r2SCAN molecular dynamics run on bare p(2×2)-reconstructed Si₀.₅Ge₀.₅(100) surface with buckled dimers, one impact of a neutral 5 eV H atom, at normal incidence, aim 0.1 Å from the highest Si, passing 0.10 Å from Si at depth 0.9 Å and 1.97 Å from Ge at depth 3.1 Å, slab at T = 0 K, depths relative to the highest host atom (positive below, negative above) (remark: one trajectory, not a mean) finished: depth of the projectile (at 0.3 fs) = -2.11 Å, depth of the projectile (at 2.3 fs) = -1.48 Å, depth of the projectile (at 4.2 fs) = -0.84 Å, depth of the projectile (at 6 fs) = -0.22 Å, depth of the projectile (at 6.9 fs) = -0.02 Å, depth of the projectile (at 9.1 fs) = -0.47 Å
r2SCAN run on Pd₂Si (P-62m, #189), interstitial helium, lowest-energy site, He coordinated by 9 Pd and 2 Si, host Si pushed off lattice sites finished: shortest He-Pd distance = 2.42 Å, shortest He-Si distance = 2.52 Å, distance of He from the nearest ideal Si site (a vacated one) = 1.75 Å
transition-state theory with Eckart tunneling on ωB97M-V//ωB97X-D3(BJ) run on BBr₂F + HF → BBrF₂ + HBr (gas-phase protonolysis) (remark: this method missed its lab check on rates) finished: log10 of the rate constant in cm³ molecule⁻¹ s⁻¹ (100 °C, high-pressure limit) = -19.1, log10 of the rate constant in cm³ molecule⁻¹ s⁻¹ (200 °C, high-pressure limit) = -17.8, log10 of the rate constant in cm³ molecule⁻¹ s⁻¹ (300 °C, high-pressure limit) = -17.0, log10 of the rate constant in cm³ molecule⁻¹ s⁻¹ (400 °C, high-pressure limit) = -16.3
harmonic transition-state theory on RPBE//rev-vdW-DF2 run on elementary step Ru(dmpd)2* → Ru(CH₃C(CH₂)CHC(CH₂)CH₂)(dmpd)* + H* on CO-precovered Ru(10-15) (5.9 CO/nm²), 1.69 nm² cell, dmpd: 2,4-dimethylpentadienyl (remark: any barrier to entering the layer is left out; may be too fast, as any rise to the separated fragments isn't counted) finished: log10 of the reaction probability per collision from the gas (300 °C, if the layer doesn't block it) = -20.0
binary-encounter-Bethe (BEB) theory on G0W0 levels//ωB97X-D3(BJ) run on gaseous Hf(OH)3, name: trihydroxohafnium (remark: not checked against measurements) finished: electron-impact ionization rate coefficient (Maxwellian electrons, kT = 2 eV) = 9.9e-16 m³/s, electron-impact ionization rate coefficient (Maxwellian electrons, kT = 3 eV) = 4.7e-15 m³/s, electron-impact ionization rate coefficient (Maxwellian electrons, kT = 5 eV) = 2.1e-14 m³/s, electron-impact ionization rate coefficient (Maxwellian electrons, kT = 10 eV) = 8.8e-14 m³/s
harmonic transition-state theory on optB88-vdW//rev-vdW-DF2 run on surface reaction MoO₂Br₂_ads → MoO₂Br_ads + Br_ads on Mo(321) with 10.8 × 10¹⁴ cm⁻² of preadsorbed O, simulation cell of 1.11 nm² in the surface plane (remark: the same calculation in rev-vdW-DF2 missed its lab check on clean surfaces' barriers; the layer rearranges into a higher form than its reference, and a lower one may exist; may be too fast, as any rise to the separated fragments isn't counted) finished: log10 of the forward rate constant in s⁻¹ (200 °C) = 7.5, log10 of the forward rate constant in s⁻¹ (300 °C) = 8.4, log10 of the forward rate constant in s⁻¹ (400 °C) = 9.1, log10 of the reaction probability per collision from the gas (300 °C, if the layer doesn't block it) = 0.0
binary-encounter-Bethe (BEB) theory on Hartree-Fock orbitals with an ωB97M-V threshold run on gaseous Sr(C5Me5)2, name: bis(pentamethylcyclopentadienyl)strontium (remark: this method missed its lab check) finished: peak total electron-impact ionization cross section = 52.3 Å²
harmonic transition-state theory on RPBE//rev-vdW-DF2 run on reaction Rh(acac)(cod)* + O* → Rh(cod)* + CH3C(O)2CHC(CH3)O* on Rh(211) precovered with 7.9 O per nm², 1.78 nm² cell, acac: acetylacetonate, cod: 1,5-cyclooctadiene (remark: the surface itself rearranges; the layer rearranges into a higher form than its reference, and a lower one may exist; only an estimate, as no saddle converged; may be too fast, as any rise to the separated fragments isn't counted) finished: log10 of the forward rate constant in s⁻¹ (200 °C, per site at unit coverages) = -17.3, log10 of the forward rate constant in s⁻¹ (300 °C, per site at unit coverages) = -12.0, log10 of the forward rate constant in s⁻¹ (400 °C, per site at unit coverages) = -8.3
PBE0-D3(BJ) on r2SCAN+rVV10 geometries run on a-SiOCN (11 at.% H, Si₄₀O₄₀N₁₈C₁₀H₁₄ supercell), reaction Si-C + CH3OH → Si-OCH3 + H-C of one molecule with one Si-C bond, Si–C scission at a site chosen as representative, 1.88 Å bond, target Si bound to 2 O, 1 N and 1 C, leaving-group C to 2 H and 2 Si at 106°, 106° and 129° to the cleaved bond (remark: the same calculation in r2SCAN+rVV10 missed its lab check on reaction energies; the glass is a bond-switching model) finished: reaction energy (from the free gas and the empty glass, negative if favourable) = 0.30 eV
r2SCAN+rVV10 run on vacuum-separated ZrO₂ (001) slab containing 6 cation layers and constructed from the monoclinic structure (space group P21/c), 2×1, no adsorbates, 1 La_Zr + 1 F_O / 54 Å², dopants mid-film (remark: not checked against measurements) finished: mean effective coordination number of La = 7.3, mean bond length of La = 2.410 Å, mean Bader charge of La = 2.17 e, mean number of cations bound to F = 3, mean bond length of F = 2.290 Å, mean Bader charge of F = -0.81 e
PBEsol run on α-cristobalite SiO₂(101) with a single-silanol density of 4.9 nm⁻², band of the bend of OH bonded to Hf and Si (one mode per cell) at the reacting site after the step O-HfI3* + H2S → O-HfI2(SH)* + HI (earlier: HfI4 binds at O-H and loses I as HI), lateral cell size 1.6 nm² (remark: not checked against measurements; the product may have lower forms) finished: infrared intensity (per cell, field normal to the surface) = 120 km/mol
PBEsol on r2SCAN geometries run on AlRu (Pm-3m, #221), calcium diffusion via vacancies, substitutional on the Al site, paired with an Al vacancy, chemical potentials limited by the elemental phases or spontaneous vacancy formation, competing compounds neglected (remark: the same calculation in r2SCAN missed its lab check; an upper bound; the vacancy wasn't relaxed in its final electronic state; diffusion in real samples may be far faster) finished: activation energy of diffusion with equilibrium vacancies (Ru-rich) = 5.57 eV, activation energy of diffusion with equilibrium vacancies (Al-rich) = 6.83 eV